A Zn atom (bonded to 3 O; to 4 O without the defect; 1.60 Å from the defect) at an O vacancy holding one H (charge -1; as H on metal; the missing O was bonded to 1 In, 2 Ga and 1 Zn; nearest metals Zn at 1.6 Å, In at 2.0 Å, Ga at 2.3 Å, In at 3.2 Å and Ga at 3.4 Å) in amorphous InGaZnO<sub>4</sub> with a low mass density of 5.24 g cm⁻³ was studied in LAK on r²SCAN geometries (remark: such values missed their lab check; a learned potential made the glass; it may ionize in a larger cell; metals trap two of the electrons, and in HSE06 such forms are almost never as stable as charge +1), where its ⁶⁷Zn C_Q equals 18.0 MHz.